C10H8AgClN2 in C2/c
functional: r2SCAN+rVV10
hole density of states mass: 6.7 m_e
effective density of valence states at 300 K: 4.4e+20 per cm³
distance to the next valence band: 0.00 eV

MgIBr in C2/m, #12
functional: r2SCAN+rVV10
hole density of states mass: 3.9 m_e
effective density of valence states at 300 K: 1.9e+20 per cm³
distance to the next valence band: 0.12 eV

RbMgAsS3 in P21/m, #11
functional: r2SCAN+rVV10
hole density of states mass: 4.2 m_e
effective density of valence states at 300 K: 2.2e+20 per cm³
distance to the next valence band: 0.09 eV

NdYI6 (neodymium yttrium iodide) in C2, #5
functional: r2SCAN+rVV10
hole density of states mass: 2.3 m_e
effective density of valence states at 300 K: 9e+19 per cm³
distance to the next valence band: 0.04 eV

C12H14CdCl4N2 in P21/c, #14
functional: r2SCAN+rVV10
hole density of states mass: 14 m_e
effective density of valence states at 300 K: 1.3e+21 per cm³
distance to the next valence band: 0.00 eV

RaBi2O4 (radium bismuth oxide) in C2/m, #12
functional: r2SCAN+rVV10
hole density of states mass: 3.4 m_e
effective density of valence states at 300 K: 1.6e+20 per cm³
distance to the next valence band: 0.14 eV

Er(OH)2Br in P21/m, #11
functional: r2SCAN+rVV10
hole density of states mass: 2.6 m_e
effective density of valence states at 300 K: 1e+20 per cm³
distance to the next valence band: 0.02 eV

CrPSe3S in C2/m, #12
functional: r2SCAN+rVV10
hole density of states mass: 1.5 m_e
effective density of valence states at 300 K: 4.5e+19 per cm³
distance to the next valence band of its spin: 0.08 eV